Calculated properties

Within B2GP-PLYP-D3(BJ)//ωB97X-D3(BJ), the gas-phase ion-pair formation e⁻ + Hdmap → (CH3)2NCH2C(CH3)OH⁺ (rearranged) + H⁻ + e⁻ (parent molecule: 1-dimethylamino-2-propanol) (remark: not checked against measurements) is found to have a thermochemical onset at 0 K of 8.11 eV.